Si(111) with a monolayer of H in on-top sites (one per top-layer Si), recoil ejection of SiH from the surface, off-normal kick of 50° (from the outward normal, random open azimuth) applied to SiH as a unit, 10.3 eV, 3 surface Si-Si bonds, Si depth 1.50 Å below the highest atom, 1.15 nm² cell, T = 0 K, single run | r2SCAN molecular dynamics | force on SiH at 9.97 fs (positive back toward the surface) 1.57 eV/Å | force on SiH at 21.55 fs (positive back toward the surface) 2.75 eV/Å | force on SiH at 34.84 fs (positive back toward the surface) 1.72 eV/Å | force on SiH at 53.13 fs (positive back toward the surface) 0.38 eV/Å | force on SiH at 72.89 fs (positive back toward the surface) -0.57 eV/Å | force on SiH at 92.88 fs (positive back toward the surface) 0.55 eV/Å